{"compound": "tetragonal O4SiZn2", "space_group": "I-42m", "method": "hybrid DFT (HSE06)", "clamped-ion dielectric permittivity ε(∞)": 2.88, "refraction index": 1.70, "double refraction": 0.010, "normal-incidence reflectivity from ε∞": 0.067, "electronic polarizability [Å³ per formula unit]": 7.91, "observed": "O4SiZn2 (R-3): refractive index 1.72; O4SiZn2 (rhombohedral, R-3): size of the birefringence 0.02"}
{"compound": "KFe3(SO4)2(OH)6", "space_group": "R-3m", "method": "r2SCAN+U and HSE06", "clamped-ion dielectric permittivity ε(∞)": 3.09, "ionic contribution to the dielectric constant": 4.91, "refraction index": 1.76, "double refraction": 0.091, "normal-incidence reflectivity from ε∞": 0.075, "electronic polarizability [Å³ per formula unit]": 26.1, "observed": "refractive index 1.82 (jarosite, at 589 nm, mineral), size of the birefringence 0.1 (jarosite, at 589 nm)"}
{"compound": "cubic F6FeLa", "space_group": "Fm-3m", "method": "hybrid DFT (HSE06)", "clamped-ion dielectric permittivity ε(∞)": 2.05, "refraction index": 1.43, "double refraction": 0.000, "normal-incidence reflectivity from ε∞": 0.031, "electronic polarizability [Å³ per formula unit]": 9.63}
{"compound": "trigonal Ba3O8Si2Sr", "space_group": "P-3m1", "method": "hybrid DFT (HSE06)", "clamped-ion dielectric permittivity ε(∞)": 3.13, "refraction index": 1.77, "double refraction": 0.047, "normal-incidence reflectivity from ε∞": 0.077, "electronic polarizability [Å³ per formula unit]": 22.3}
{"compound": "hexagonal Mg3P3Y", "space_group": "P63/mmc", "method": "DFT (r2SCAN)", "remark": "has imaginary modes", "clamped-ion dielectric permittivity ε(∞)": 8.05, "refraction index": 2.84, "double refraction": 0.074, "normal-incidence reflectivity from ε∞": 0.229, "electronic polarizability [Å³ per formula unit]": 26.0, "largest ωLO among the polar modes [1/cm]": 463}
{"compound": "rhombohedral Au3K3Sb2", "space_group": "R-3m", "method": "r2SCAN and r2SCAN+rVV10", "clamped-ion dielectric permittivity ε(∞)": 9.83, "ionic contribution to the dielectric constant": 5.58, "refraction index": 3.14, "double refraction": 0.368, "normal-incidence reflectivity from ε∞": 0.267, "electronic polarizability [Å³ per formula unit]": 42.0}
{"compound": "monoclinic K2O12P4Zn", "space_group": "Cc", "method": "hybrid DFT (HSE06)", "clamped-ion dielectric permittivity ε(∞)": 2.39, "refraction index": 1.55, "double refraction": 0.010, "normal-incidence reflectivity from ε∞": 0.046, "electronic polarizability [Å³ per formula unit]": 19.6}
{"compound": "monoclinic O6SnSr2V", "space_group": "P21/c", "method": "hybrid DFT (HSE06)", "clamped-ion dielectric permittivity ε(∞)": 4.49, "refraction index": 2.12, "double refraction": 0.044, "normal-incidence reflectivity from ε∞": 0.129, "electronic polarizability [Å³ per formula unit]": 15.9}
{"compound": "TaVO4", "space_group": "P2/c", "method": "hybrid DFT (HSE06)", "clamped-ion dielectric permittivity ε(∞)": 4.98, "refraction index": 2.23, "double refraction": 0.062, "normal-incidence reflectivity from ε∞": 0.145, "electronic polarizability [Å³ per formula unit]": 8.94}
{"compound": "monoclinic In2O7V2", "space_group": "Cm", "method": "hybrid DFT (HSE06)", "clamped-ion dielectric permittivity ε(∞)": 5.41, "refraction index": 2.33, "double refraction": 0.495, "normal-incidence reflectivity from ε∞": 0.159, "electronic polarizability [Å³ per formula unit]": 20.8}
{"compound": "rhombohedral Cd4HgTe5", "space_group": "R3m", "method": "r2SCAN and r2SCAN+rVV10", "clamped-ion dielectric permittivity ε(∞)": 8.69, "ionic contribution to the dielectric constant": 3.85, "refraction index": 2.95, "double refraction": 0.077, "normal-incidence reflectivity from ε∞": 0.243, "electronic polarizability [Å³ per formula unit]": 59.5}
{"compound": "tetragonal BeP2", "space_group": "P41212", "method": "DFT (r2SCAN)", "clamped-ion dielectric permittivity ε(∞)": 8.46, "ionic contribution to the dielectric constant": 0.30, "refraction index": 2.91, "double refraction": 0.109, "normal-incidence reflectivity from ε∞": 0.238, "electronic polarizability [Å³ per formula unit]": 8.38}
{"compound": "tetragonal Bi2IO4Tb", "space_group": "P4/mmm", "method": "hybrid DFT (HSE06)", "clamped-ion dielectric permittivity ε(∞)": 5.69, "refraction index": 2.39, "double refraction": 0.185, "normal-incidence reflectivity from ε∞": 0.167, "electronic polarizability [Å³ per formula unit]": 21.6}
{"compound": "pyrargyrite (Ag3S3Sb)", "method": "hybrid DFT (HSE06)", "clamped-ion dielectric permittivity ε(∞)": 7.18, "refraction index": 2.68, "double refraction": 0.182, "normal-incidence reflectivity from ε∞": 0.208, "electronic polarizability [Å³ per formula unit]": 25.7, "observed": "refractive index 3.1 (pyrargyrite, at 589 nm), size of the birefringence 0.2 (pyrargyrite, at 589 nm, uniaxial negative)"}
{"compound": "tetragonal CaN4SrTi2", "space_group": "P4mm", "method": "hybrid DFT (HSE06)", "clamped-ion dielectric permittivity ε(∞)": 6.57, "refraction index": 2.56, "double refraction": 0.071, "normal-incidence reflectivity from ε∞": 0.193, "electronic polarizability [Å³ per formula unit]": 17.3}
{"compound": "orthorhombic MnO4Se", "space_group": "Pnma", "method": "hybrid DFT (HSE06)", "clamped-ion dielectric permittivity ε(∞)": 3.05, "refraction index": 1.75, "double refraction": 0.025, "normal-incidence reflectivity from ε∞": 0.074, "electronic polarizability [Å³ per formula unit]": 7.89}